compound  space group  system  method  result
tetragonal Ir₄Ni₅  I4/mmm  -  LDA  electronic DOS in a window of about ±0.4 eV centered on the Fermi energy 1.496 states/eV per atom
hexagonal Ti₄SiC₂S (11-20)  P-6m2  7.7 Å thick layer  r2SCAN+D3(BJ)-ATM  surface formation energy 2.61 J/m^2
orthorhombic Sr₂MgSb₂ (1 1 0)  Cmc2₁  9.2 Å thick layer  HSE06  mean NN distance 2.959 Å; distance between the top and bottom atomic planes of the slab 8.600 Å; minimum distance between any two atoms 2.759 Å
Y6Si2PTe3  C2/m  -  r2SCAN  electronic DOS in a window of about ±0.4 eV centered on the Fermi energy 0.231 states/eV per atom